DFT results

cubic gallium arsenide, defect pair of a gallium antisite on the arsenic site and a boron-for-gallium substitution, charge +1, spin 1/2, about Cs symmetry, nucleus: Ga with 4 As at 2.45 to 2.48 Å, 6.08 Å from the atom with the most spin, mean of 2 alike by DD-PBE0 on HSE06 geometries (remark: probably depends on the cell's size; the isotropic part lacks core polarization) → isotropic ⁶⁹Ga hyperfine coupling a 17.6 MHz, axial ⁶⁹Ga hyperfine coupling b (A∥ = a + 2b) 4.65 MHz
wurtzite GaN [P63mc], F on N's site next to F on N's site, charge +1, spin 1/2, about C1 symmetry, nucleus: Ga with 4 N at 1.94 to 1.95 Å, 3.2 Å from the atom with the most spin by HSE (remark: this charge is never the stable one; the isotropic part lacks core polarization) → isotropic ⁶⁹Ga hyperfine coupling a 62.5 MHz, axial ⁶⁹Ga hyperfine coupling b (A∥ = a + 2b) 4.47 MHz